Calculations on an O atom (bonded to 1 In and 2 Ga at 1.85 to 2.19 Å) in indium gallium oxide (amorphous, 1 In per 1 Ga) (melt-quench model no. 8, without defects) with r2SCAN with semicore states (remark: such values missed their lab check; a learned potential made the glass) yield a nuclear quadrupole coupling constant C_Q of ¹⁷O of 2.96 MHz.
With HSE06 on r2SCAN geometries, we obtain for an O atom (bonded to 1 In and 3 Ga; to 1 In and 2 Ga without the defect; 2.50 Å from the defect) at an O vacancy holding one H (charge -1; as H on metal; the missing O was bonded to 3 Ga; nearest metals Ga at 1.9 Å, Ga at 2.1 Å, Ga at 2.2 Å, Ga at 3.2 Å and Ga at 3.3 Å) in indium gallium oxide (amorphous, 1 In per 5 Ga) (remark: such values missed their lab check; a learned potential made the glass; metals trap two of the electrons, and in HSE06 such forms are almost never as stable as charge +1) a nuclear quadrupole coupling constant C_Q of ¹⁷O of -2.91 MHz.
With HSE06 on r2SCAN geometries, we obtain for an O atom (bonded to 1 In, 1 Ga and 1 Zn; to 2 In, 1 Ga and 1 Zn without the defect; 3.57 Å from the defect) at an O vacancy with one H 2.7 Å away (charge -1; as H on metal; the missing O was bonded to 1 Ga and 2 Zn; the metals nearest to the vacant site are Ga at 1.4 Å, Zn at 1.8 Å, Ga at 2.9 Å, Zn at 3.4 Å and Ga at 3.7 Å) in amorphous InGaZnO4 of low density (5.53 g/cm³) (remark: such values missed their lab check; a learned potential made the glass; metals trap two of the electrons, and in HSE06 such forms are almost never as stable as charge +1) a nuclear quadrupole coupling constant C_Q of ¹⁷O of 4.08 MHz.
With HSE06 on r2SCAN geometries, we obtain for an O atom (bonded to 1 In and 2 Ga; 3.24 Å from the defect) at an O vacancy (charge +2; the missing O was bonded to 3 In; nearest metals In at 2.3 Å, In at 2.6 Å, Ga at 2.9 Å, In at 3.3 Å and Ga at 3.4 Å) in indium gallium oxide (amorphous, 2 In per 1 Ga) (remark: such values missed their lab check; a learned potential made the glass) a nuclear quadrupole coupling constant C_Q of ¹⁷O of 6.03 MHz.
With HSE06 on r2SCAN geometries, we obtain for an O atom (bonded to 1 In and 3 Zn; 2.70 Å from the defect) at an O vacancy (charge 0; the missing O was bonded to 1 In and 2 Zn; nearest metals Zn at 1.7 Å, In at 1.8 Å, Zn at 2.4 Å, In at 3.5 Å and In at 3.5 Å) in indium zinc oxide (amorphous, 2 In per 1 Zn) (remark: such values missed their lab check; a learned potential made the glass; includes a lasting rearrangement of the glass; the sign means little, as η is near 1) a nuclear quadrupole coupling constant C_Q of ¹⁷O of 4.13 MHz.
With r2SCAN with semicore states, we obtain for an O atom (bonded to 3 Ga at 1.88 to 1.95 Å) in amorphous Ga-Zn oxide (Ga:Zn = 5:1) (defect-free, quenched sample 4) (remark: such values missed their lab check; a learned potential made the glass) a nuclear quadrupole coupling constant C_Q of ¹⁷O of 6.23 MHz.
With HSE06 on r2SCAN geometries, we obtain for an O atom (bonded to 2 In and 2 Ga; 3.02 Å from the defect) at an O vacancy holding one H (charge +1; as H on metal; the missing O was bonded to 1 In, 2 Ga and 1 Zn; nearest metals Ga at 1.8 Å, In at 2.3 Å, Ga at 2.8 Å, Zn at 2.9 Å and Zn at 3.2 Å) in amorphous phase of In-Ga-Zn-O with 1:4:1 cation stoichiometry (remark: such values missed their lab check; a learned potential made the glass; the sign means little, as η is near 1) a nuclear quadrupole coupling constant C_Q of ¹⁷O of -1.76 MHz.
With LAK on r2SCAN geometries, we obtain for an O atom (bonded to 3 Ga; 3.20 Å from the defect) at interstitial H (charge -1; as a hydroxyl; nearest metals Ga at 2.5 Å, Ga at 2.5 Å, Ga at 2.5 Å, Ga at 2.6 Å and In at 2.8 Å) in indium gallium oxide (amorphous, 1 In per 2 Ga) (remark: such values missed their lab check; a learned potential made the glass; metals trap two of the electrons, and in HSE06 such forms are almost never as stable as charge +1; includes a lasting rearrangement of the glass) a nuclear quadrupole coupling constant C_Q of ¹⁷O of 6.71 MHz.
Calculations on an O atom (bonded to 2 In and 1 Zn; 3.57 Å from the defect) at interstitial H (charge +1; as a hydroxyl; nearest metals In at 2.6 Å, In at 2.7 Å, In at 2.8 Å, In at 2.9 Å and In at 3.1 Å) in amorphous In-Zn oxide (In:Zn = 5:1) with LAK on r2SCAN geometries (remark: such values missed their lab check; a learned potential made the glass) yield a nuclear quadrupole coupling constant C_Q of ¹⁷O of -2.07 MHz.
With LAK on r2SCAN geometries, we obtain for an O atom (neighbours Ga at 1.90 Å (which has 4 O), Zn at 1.97 Å (4 O), Zn at 2.03 Å (3 O), In at 2.17 Å (5 O); 2.61 Å from the defect) at an O vacancy (charge 0; the missing O was bonded to 1 Ga and 3 Zn; nearest metals Ga at 1.6 Å, Zn at 1.7 Å, Zn at 1.8 Å, Zn at 2.7 Å and Zn at 3.0 Å) in amorphous phase of In-Ga-Zn-O with 1:3:6 cation stoichiometry (remark: such values missed their lab check; a learned potential made the glass) a nuclear quadrupole coupling constant C_Q of ¹⁷O of 2.04 MHz and a η (EFG) of 0.14.
With HSE06 on r2SCAN geometries, we obtain for an O atom (bonded to 2 In, 1 Ga and 1 Zn; 2.76 Å from the defect) at an O vacancy holding two H (charge 0; as two H on metals; the missing O was bonded to 1 In and 2 Ga; nearest metals Ga at 2.0 Å, In at 2.1 Å, Ga at 2.5 Å, In at 3.0 Å and Ga at 3.4 Å) in amorphous phase of In-Ga-Zn-O with 2:3:1 cation stoichiometry (remark: such values missed their lab check; a learned potential made the glass) a nuclear quadrupole coupling constant C_Q of ¹⁷O of 5.01 MHz.
With r2SCAN with semicore states, we obtain for an O atom (bonded to 1 Ga and 2 Zn at 1.90 to 1.91 Å) in gallium zinc oxide (amorphous, 2 Ga per 1 Zn) (melt-quench model no. 6, without defects) (remark: such values missed their lab check; a learned potential made the glass) a nuclear quadrupole coupling constant C_Q of ¹⁷O of 5.62 MHz.
With DFT-r2SCAN, we obtain for an O atom (bonded to 2 Ga and 1 Zn; 1.90 Å from the defect) at interstitial H (charge +1; as a hydroxyl; nearest metals Zn at 2.4 Å, Zn at 2.4 Å, Zn at 2.6 Å, Ga at 2.7 Å and Zn at 2.7 Å) in gallium zinc oxide (amorphous, 1 Ga per 1 Zn) (remark: such values missed their lab check; a learned potential made the glass; includes a lasting rearrangement of the glass) a nuclear quadrupole coupling constant C_Q of ¹⁷O of 4.80 MHz and a η (EFG) of 0.54.
Calculations on an O atom (bonded to 2 In and 2 Zn; 3.75 Å from the defect) at an O vacancy holding one H (charge +1; as H on metal; the missing O was bonded to 2 In, 1 Ga and 1 Zn; nearest metals Ga at 1.8 Å, Zn at 2.1 Å, In at 2.2 Å, In at 2.5 Å and In at 3.4 Å) in amorphous In-Ga-Zn oxide (In:Ga:Zn = 3:2:1) with LAK on r2SCAN geometries (remark: such values missed their lab check; a learned potential made the glass) yield a nuclear quadrupole coupling constant C_Q of ¹⁷O of -1.61 MHz.
With HSE06 on r2SCAN geometries, we obtain for an O atom (bonded to 2 In and 1 Ga; 2.58 Å from the defect) at interstitial H (charge -1; as H on metal; nearest metals Ga at 1.7 Å, In at 2.3 Å, Ga at 2.9 Å, Ga at 3.2 Å and In at 3.3 Å) in indium gallium oxide (amorphous, 3 In per 1 Ga) (remark: such values missed their lab check; a learned potential made the glass; usually not the lowest form at this charge) a nuclear quadrupole coupling constant C_Q of ¹⁷O of 6.23 MHz.
Calculations on an O atom (bonded to 2 In and 2 Zn at 1.94 to 2.41 Å) in indium zinc oxide (amorphous, 1 In per 2 Zn) (melt-quench model no. 4, without defects) with r2SCAN with semicore states (remark: such values missed their lab check; a learned potential made the glass) yield a nuclear quadrupole coupling constant C_Q of ¹⁷O of -2.45 MHz.
With HSE06 on r2SCAN geometries, we obtain for an O atom (bonded to 4 Zn; 2.71 Å from the defect) at an O vacancy with one H 2.4 Å away (charge -1; as H on metal; the missing O was bonded to 4 Zn; the metals nearest to the vacant site are Zn at 1.6 Å, Zn at 1.6 Å, Zn at 1.8 Å, Zn at 2.3 Å and Zn at 3.2 Å) in gallium zinc oxide (amorphous, 1 Ga per 5 Zn) (remark: such values missed their lab check; a learned potential made the glass; the structure isn't a minimum in HSE06; it may ionize in a larger cell; metals trap two of the electrons, and in HSE06 such forms are almost never as stable as charge +1) a nuclear quadrupole coupling constant C_Q of ¹⁷O of 3.48 MHz.
With LAK on r2SCAN geometries, we obtain for an O atom (bonded to 2 In, 1 Ga and 1 Zn at 1.85 to 2.21 Å) in amorphous In-Ga-Zn oxide (In:Ga:Zn = 3:1:1) (defect-free, quenched sample 7) (remark: such values missed their lab check; a learned potential made the glass; the sign means little, as η is near 1) a nuclear quadrupole coupling constant C_Q of ¹⁷O of 1.87 MHz.
With LAK on r2SCAN geometries, we obtain for an O atom (bonded to 4 Zn; 3.65 Å from the defect) at interstitial H (charge +1; as a hydroxyl; nearest metals Zn at 2.3 Å, Zn at 2.4 Å, Zn at 2.6 Å, Zn at 2.7 Å and Zn at 2.8 Å) in indium zinc oxide (amorphous, 1 In per 5 Zn) (remark: such values missed their lab check; a learned potential made the glass; includes a lasting rearrangement of the glass; the sign means little, as η is near 1) a nuclear quadrupole coupling constant C_Q of ¹⁷O of 0.85 MHz.
With LAK on r2SCAN geometries, we obtain for an O atom (bonded to 2 In and 2 Zn; 3.72 Å from the defect) at interstitial H (charge -1; as H on metal; nearest metals In at 1.8 Å, Ga at 1.9 Å, Zn at 2.5 Å, Zn at 3.2 Å and In at 3.3 Å) in amorphous phase of In-Ga-Zn-O with 2:1:3 cation stoichiometry (remark: such values missed their lab check; a learned potential made the glass; usually not the lowest form at this charge; includes a lasting rearrangement of the glass) a nuclear quadrupole coupling constant C_Q of ¹⁷O of -2.56 MHz.
Calculations on an O atom (bonded to 2 In and 1 Zn at 1.91 to 2.08 Å) in amorphous In-Ga-Zn oxide (In:Ga:Zn = 2:1:2) (defect-free, quenched sample 5) with r2SCAN with semicore states (remark: such values missed their lab check; a learned potential made the glass) yield a nuclear quadrupole coupling constant C_Q of ¹⁷O of 4.80 MHz.
Calculations on an O atom (bonded to 3 Ga; 3.32 Å from the defect) at interstitial H (charge +1; as a hydroxyl; nearest metals Ga at 2.4 Å, Ga at 2.5 Å, Ga at 2.7 Å, Ga at 3.0 Å and Ga at 3.5 Å) in Ga2O3 in the amorphous phase with DFT-r2SCAN (remark: such values missed their lab check; a learned potential made the glass; includes a lasting rearrangement of the glass) yield a nuclear quadrupole coupling constant C_Q of ¹⁷O of 4.96 MHz and a η (EFG) of 0.13.
With HSE06 on r2SCAN geometries, we obtain for an O atom (bonded to 1 In and 2 Ga; 3.33 Å from the defect) at an O vacancy holding one H (charge -1; as H on metal; the missing O was bonded to 1 In, 1 Ga and 1 Zn; nearest metals Ga at 1.6 Å, Zn at 1.7 Å, In at 2.5 Å, Zn at 3.2 Å and Ga at 3.2 Å) in amorphous phase of In-Ga-Zn-O with 1:2:1 cation stoichiometry (remark: such values missed their lab check; a learned potential made the glass; metals trap two of the electrons, and in HSE06 such forms are almost never as stable as charge +1) a nuclear quadrupole coupling constant C_Q of ¹⁷O of 6.29 MHz.
With r2SCAN with semicore states, we obtain for an O atom (bonded to 1 In and 2 Zn at 1.92 to 2.05 Å) in amorphous phase of In-Ga-Zn-O with 1:1:4 cation stoichiometry (melt-quench model no. 6, without defects) (remark: such values missed their lab check; a learned potential made the glass; the sign means little, as η is near 1) a nuclear quadrupole coupling constant C_Q of ¹⁷O of -4.73 MHz.